SrN4 (space group Pnma) by DFT-r2SCAN -> modulus of elasticity in shear 30 GPa, Young's modulus (Y) 76 GPa
BaC (space group C2/m) by DFT-r2SCAN -> maximum magnetic moment on an individual atom 0.05 μB, magnetic polarization J 0.00 T, spin polarization ratio at the Fermi energy (absolute value) 0.00 %
Al2Sn3F12 (space group C2/m) by DFT-r2SCAN -> formation enthalpy -3.04 eV atom⁻¹
KBe2Bi2 (space group I4/mmm) by DFT-r2SCAN -> magnetization M 0.00 μB per atom
SrCuP3 (space group P212121), temperature: 600, bands: hse06, carriers: holes, doping: 19 by perturbation theory (r2SCAN) -> ion-clamped dielectric constant passed to AMSET 13.3
LiAlSi3As4 (space group Pmc21) by r2SCAN+rVV10 -> mean atomic volume 22.1 Å3/atom
Ca3YMg2C6P4 (space group P3m1) by DFT-r2SCAN -> mean atomic volume 17.6 Å3/atom
ScTaN2 (space group P63/mmc) by DFT-r2SCAN -> mean atomic volume 10.7 Å3/atom